Calculated properties

formula, symmetry, system, functional, remark, result
BeZnS₂ (010), Pmn2₁, thickness t = 21.7 Å, HSE06, -, specific surface energy 0.53 J m-2
PtAu₇, Fm3̄m, "neutral Au-on-Pt antisite defect (Au_Pt), 32-atom host supercell", GAM, -, density of electronic states g(E) within roughly 0.4 eV on either side of the Fermi level 0.264 states/eV per atom
Mg3Y4Sn, R-3m, "Ag substituting for Mg (next to 3 Mg, 3 Sn and 8 Y), 1 in 12", MACE-MPA-0 (machine-learned potential), -, energy of substitution -0.39 eV
Mg2Cd3S3Te2, Cm, "Bi substituting for S (site 2 of 3), 1 in 9", WC, doubtful: it includes the strain energy of another functional's geometry, energy of substitution 2.49 eV